Simulation summary

Calculations on α-magnesium hydride in P4_2/mnm with DFT-PBEsol yield a structural energy difference relative to the Pbcn form of 2.10 meV atom⁻¹.